SiBiTe<sub>3</sub> (space group P-31m, #162); PET-OMAD-S+D3(BJ) (machine-learned potential); bulk modulus 33 GPa
ScSbFe<sub>2</sub>O<sub>6</sub> (space group R3, #146); DFT (r2SCAN) (remark: not the ground state); density of states within about 0.2 eV of the Fermi level 0.426 states/eV per atom; spin polarisation near the Fermi level -99.99 %; largest spin moment on one atom 3.576 μB
yttrium gallium aluminum nitride (YGaAl<sub>2</sub>N<sub>4</sub>) (space group Pmm2, #25); DFT (r2SCAN) (remark: without LO-TO splitting); highest zone-center phonon 722 cm-1
dititanium nitride (space group P-3m1, #164); DFT (r2SCAN); lowest optical phonon at the zone centre (negative if imaginary) 197.6 cm⁻¹
Ca<sub>5</sub>B<sub>3</sub>O<sub>9</sub>F (space group Cm, #8); DD-r²SCANH; calculated band gap 8.06 eV
AlTaW<sub>4</sub> intermetallic (space group Cmmm, #65); WC; density of states within about 0.2 eV of the Fermi level 0.874 states/eV per atom
TaPt intermetallic (space group P4/nmm, #129); MS-PBEl; formation energy -0.65 eV/atom
La<sub>4</sub>Cd<sub>3</sub>Ga intermetallic (space group R-3m, #166); DFT (r2SCAN); lowest optical phonon at the zone centre (negative if imaginary) 47.36 cm⁻¹
strontium lithium phosphide (SrLi<sub>4</sub>P<sub>2</sub>) (space group R-3m, #166); DFT-PBEsol; formation energy -0.85 eV/atom
MgVCl6 (space group R-3); PBEsol+DMFT; calculated band gap 0.00 eV
NbTaO<sub>2</sub>I<sub>4</sub> (space group Cm, #8); DD-RSH-CAM; calculated band gap 2.01 eV
barium strontium zinc sulfide (Ba<sub>2</sub>SrZnS<sub>4</sub>) (space group Cmmm, #65); PET-OMat-S (machine-learned potential); formation energy -1.51 eV/atom
zirconium molybdenum aluminum nitride (ZrMo<sub>2</sub>AlN<sub>4</sub>) (space group P3m1, #156), fixed WMo<sub>2</sub>AlN<sub>4</sub> cell; MS1; density of states within about 0.2 eV of the Fermi level 0.478 states/eV per atom
cobalt thallium silicide (CoTlSi) (space group P2<sub>1</sub>/m, #11); DFT-PBEsol; lowest optical phonon at the zone centre (negative if imaginary) 54.60 cm⁻¹
TiVGe (space group P4/nmm), +3.6% shear strain between [001] and [110]; SG4; density of states within about 0.2 eV of the Fermi level 0.547 states/eV per atom; energy relative to the unstrained cell 5.525 meV/atom; shear stress 3.328 GPa
magnesium mercury sulfide (MgHgS<sub>2</sub>) (space group R3m, #160), at a pressure of 1 GPa; PET-OMAD-S+D3(BJ) (machine-learned potential); mean lattice thermal conductivity at 300 K 1.573 W/(m K); lattice thermal conductivity across the c axis at 300 K 2.074 W/(m K); lattice thermal conductivity along the c axis at 300 K 0.573 W/(m K); mean lattice thermal conductivity at 300 K with a single isotope of each element 1.585 W/(m K)
Ta2WTi (space group Fm-3m); hybrid DFT (HSE06); lowest optical phonon at the zone centre (negative if imaginary) 111.2 cm⁻¹
RuPt intermetallic (space group Pmmn, #59); hybrid DFT (HSE06); volume 14.1 Å³/atom
ScCu<sub>2</sub>Ga<sub>4</sub> intermetallic (space group R-3m, #166); DFT (r2SCAN); density of states within about 0.2 eV of the Fermi level 0.263 states/eV per atom
lutetium boride (Lu<sub>2</sub>B) (space group Fm-3m, #225); DFT (r2SCAN); density of states within about 0.2 eV of the Fermi level 0.435 states/eV per atom; mean Fermi velocity 4.639 10⁵ m/s
Sr<sub>2</sub>ZnNBi (space group P2<sub>1</sub>/m, #11); PET-OMAD-S+D3(BJ) (machine-learned potential); lowest optical phonon at the zone centre (negative if imaginary) 43.87 cm⁻¹; mean lattice thermal conductivity at 300 K 2.165 W/(m K); mean lattice thermal conductivity at 300 K with a single isotope of each element 2.175 W/(m K)
MoInO<sub>4</sub>F (space group C2/m, #12), at a pressure of 3 GPa; DFT (LDA); calculated smallest direct gap 3.489 eV
rutile molybdenum dioxide; PBEsol+SOC; density of states within about 0.2 eV of the Fermi level 0.459 states/eV per atom; largest spin moment on one atom 1.707 μB; largest orbital moment on one atom, in size 0.080 μB
Au<sub>5</sub>Sn intermetallic (space group C2/m, #12); DFT (r2SCAN); formation energy 0.01 eV/atom [experimental value: Au5Sn (ζ′, hcp, R32): formation enthalpy -34.8 kJ/mol]